Calculated properties

1. Ru(0001), with a quarter layer of O in hcp hollows (2×2), after adsorbing 11.9 Cl per nm², removal of one surface atom as RuO2Cl2(g), 1.01 nm² cell: r2SCAN+rVV10 (remark: not checked against measurements; a rebuilt layer, which a real surface needn't reach; an upper bound) removal energy (at the easiest site found, with any ligands taken from the surface) 3.94 eV
2. bare tungsten(110), reaction Ru(EtCp)(dmpd) → Ru(dmpd)* + EtCp* (Ru(EtCp)(dmpd) = (2,4-dimethylpentadienyl)(ethylcyclopentadienyl)ruthenium), A = 1.13 nm² per cell: RPBE//r2SCAN+rVV10 (remark: r2SCAN+rVV10 missed its lab check on barriers; a higher saddle may lie on the way; crowded by its periodic images; the adsorbed molecule has a nearly broken bond; the saddle may be that of another motion) activation barrier (from the adsorbed state) 1.19 eV
3. cubic cobalt disilicide in Fm-3m, #225, isolated 1.24 nm thick (100) slab, 9-atomic-layer slab, Si termination on both surfaces, ordered F overlayer adsorbed on the upper one at a coverage of 7.1 atoms/nm², 300 K, current ∥ [011]: DFT-r2SCAN (remark: not checked against measurements) ballistic conductance per width (Fermi level shifted by -0.2 eV) 12.7 G₀/nm, ballistic conductance per width (Fermi level shifted by -0.1 eV) 12.4 G₀/nm, ballistic conductance per width (Fermi level shifted by +0.1 eV) 12.1 G₀/nm, ballistic conductance per width (Fermi level shifted by +0.2 eV) 10.9 G₀/nm
4. an O vacancy near the interface of amorphous SiO2 on amorphous InGaZnO4, 2.2 Å into the amorphous InGaZnO4 from interface 2, total charge 0, reaction: the O vacancy + H2 → 2 H on its cations: HISS (remark: one path at one site in one model; not checked against measurements) energy of the initial state relative to the neutral site alone and H2 in the gas 0.65 eV, energy of the transition state relative to the neutral site alone and H2 in the gas 1.58 eV
5. Nb5Sb4 in I4/m, r2SCAN structure: DFT-HSE06 ballistic conductance per area (across the (001) plane) 0.331 ×10¹⁵ S/m², ballistic conductance per area (across the (100) plane) 0.275 ×10¹⁵ S/m², ballistic conductance per area (across the (110) plane) 0.253 ×10¹⁵ S/m², ballistic conductance per area (across the (101) plane) 0.326 ×10¹⁵ S/m², ballistic conductance per area (across the (111) plane) 0.321 ×10¹⁵ S/m²
6. SiF3CH3 adsorbed on Si-terminated TaSi2(10-12): detailed balance with unit sticking on rev-vdW-DF2 (remark: this method missed its lab check on binding energies) log10 of the desorption rate constant in s⁻¹ (200 °C) 12.6, log10 of the desorption rate constant in s⁻¹ (300 °C) 13.0, log10 of the desorption rate constant in s⁻¹ (400 °C) 13.2
7. oxygen vacancy (V_O) in amorphous InGaZnO4 quenched at 270 K/ps, averaged over 4 sites with 2 In and 1 Ga around the O site: DFT-HSE06 (remark: a learned potential made the glass; probably too shallow; leaves out levels buried in the valence band; some of its traps are shallow in r2SCAN, and may ionise in a larger cell) filled Kohn-Sham defect level relative to the conduction band minimum (charge 0) -1.60 eV
8. diffusion of the W vacancy along the (211) twin boundary in C11b WSi2: DFT-PBEsol (remark: not checked against measurements; may depend on the cell's width) migration barrier (along [1-20]) 3.70 eV, migration barrier (along [21-5]) 3.70 eV, migration barrier in the easiest direction minus the bulk's -2.32 eV, migration barrier in the easiest direction minus the bulk's, plus the segregation energy -2.75 eV
9. polar orthorhombic (Pca21) ZrO2 with Y on 6.25% of the cation sites and compensating vacancies on 1.56% of the O sites, (001) film at -2% biaxial strain, one quasi-random Zr30Y2O63 cell, uniform polarization reversal with the polar and spacer layers swapping roles: DFT-r2SCAN (remark: the same calculation in r2SCAN+rVV10 missed its lab check; real films switch at far lower fields) intrinsic coercive field from the path's steepest slope (forward) 7.5 MV/cm, intrinsic coercive field from the path's steepest slope (backward) 5.1 MV/cm
10. intermediate complex in the ligand exchange BBr3 + AlCl3 → BBr2Cl + AlBrCl2 in the gas phase, singlet, with both the reactant and the product bonds: ωB97X-D3(BJ) Al-Br distance (bond that the reaction forms) 2.38 Å, Al-Br Mayer bond order (bond that the reaction forms) 0.76
11. homogeneous gas reaction of Ni(CO)3 with N2O yielding NiO(CO)3 and N2 by transfer of an oxygen atom: transition-state theory with Eckart tunneling on r2SCAN-D4//ωB97X-D3(BJ) (remark: the same calculation in ωB97M-V missed its lab check on rates; needs a change of spin, so may be far slower; a far lower saddle may exist; a path in another spin may be far faster) log10 of the rate constant in cm³ molecule⁻¹ s⁻¹ (100 °C, triplet path, high-pressure limit) -44.5, log10 of the rate constant in cm³ molecule⁻¹ s⁻¹ (200 °C, triplet path, high-pressure limit) -37.6, log10 of the rate constant in cm³ molecule⁻¹ s⁻¹ (300 °C, triplet path, high-pressure limit) -33.2, log10 of the rate constant in cm³ molecule⁻¹ s⁻¹ (400 °C, triplet path, high-pressure limit) -30.0
12. reaction Ti(C6H6)2* → Ti(cyclo[CCHCHCHCHCH])(C6H6)* + H* on Si-terminated C54-TiSi2(111) precovered with 15.4 Si per nm², in-plane cell area 1.82 nm²: harmonic transition-state theory on RPBE//rev-vdW-DF2 (remark: the surface itself rearranges; the layer rearranges into a lower form than its reference; the barrier may be too high, as the path starts above the reactants' lowest state; the layer is metastable; the barrier may be too low, as DFT didn't follow the whole path) log10 of the backward rate constant in s⁻¹ (300 °C, per site at unit coverages) -4.5
13. dissociative ionization channel e⁻ + Si(NC4H8) → NC4H8⁺ + Si + 2e⁻ (gas phase, rearranged cation), ligand: pyrrolidino: CCSD(T)//ωB97X-D3(BJ) (remark: not checked against measurements) thermochemical threshold energy at 0 K 9.12 eV
14. single hydrogen atom at an oxygen vacancy site in amorphous In-Ga-Zn oxide, cation ratio In:Ga:Zn = 1:3:6, H bound to a pair of Zn atoms at distances of 1.69 and 1.69 Å, q = +1, no O closer to H than the one at 2.63 Å: DFT-r2SCAN (remark: a learned potential made the glass; this method's wavenumbers just missed their lab check) highest harmonic wavenumber of H 1512 cm-1, Bader charge of H -0.44 e
15. lanthanum-doped tetragonal ZrO2 (space group P42/nmc) with La on 12.5% of its cation sites and compensating vacancies on 3.12% of its O sites, stress-free, Zr28La4O62 SQS supercell, one configuration: DFT-PBEsol (remark: not checked against measurements) mean optical permittivity 5.46
16. a-In–Ga–Zn–O with cation ratio In:Ga:Zn = 2:1:1, In atom (bonded to 5 O at 2.02 to 2.22 Å), defect-free, melt-quenched sample 6: LAK on r2SCAN geometries (remark: such values missed their lab check, which had only other elements; a learned potential made the glass) quadrupole coupling C_Q of ¹¹⁵In 310 MHz